rev-vdW-DF2 gives the dissociation of adsorbed N2H4 into adsorbed NH2NH and H on CO-precovered Rh(111) (9.9 CO per nm²) (1.01 nm² cell) (remark: not checked against measurements) an energy of reaction with all species adsorbed separately of 0.42 eV.